monoclinic hafnium dioxide, Zr-N pair (Zr_Hf–N_O), charge 0, spin 1/2, on the O site with 3 Hf at a mean 2.08 Å, about C1 symmetry, nucleus: N with 2 Hf at 2.10 to 2.11 Å and 1 Zr at 2.19 Å, part of the defect and with the most spin / r²SCAN on HSE06 geometries (remark: this charge is never the stable one) / CQ(¹⁴N) 6.50 MHz / Voronoi spin population of the atom 0.825 electrons
boron nitride [F-43m, cubic], H-Mg pair (H_i–Mg_B), charge +1, spin 1/2, about Cs symmetry, nucleus: N with 3 B at 1.52 Å and 1 Mg at 1.86 Å, with the most spin / PBEsol on HSE06 geometries (remark: probably depends on the cell's size; the sign means little, as η is near 1) / CQ(¹⁴N) -1.35 MHz